Crystal; System; Functional; Remark; Result
distorted form of the adsorbate-free c-TaN(100) surface; "surface Ta atom (bonded to 5 N, and to O of the adsorbate; 0.5 Å below the adsorbate-free surface's top heavy atom; one of 4 alike) beside intact adsorbed Ti(OiPr)4, θ = 0.65 nm⁻²"; PBEsol ΔSCF on r²SCAN+rVV10 geometries; "its lab check passed, but had no case like this; the thin slab distorts; the surface is metastable, as it has a lower form; the slab is probably too thin, so it may be 0.4 eV off; its calibration, in a metal, may not carry over"; Ta 4f7/2 BE (vs. EF, one-point calibration to experiment) 23.79 eV
clean Ta(110) surface; "surface Ta atom (bonded to 10 Ta, and to Cl of the adsorbate; 0.1 Å above the adsorbate-free surface's top heavy atom; one of 5 alike) beside reacted TaCl5 (split into Cl3Ta (on Ta) and 2 × Cl (on Ta)), θ = 0.81 nm⁻²"; PBEsol ΔSCF on r²SCAN+rVV10 geometries; "its lab check passed, but had no case like this; other products may be lower"; "Ta 4f7/2 BE (vs. EF, one-point calibration to experiment) 22.06 eV; Ta 4f7/2 binding energy shift relative to the substrate peak 0.49 eV"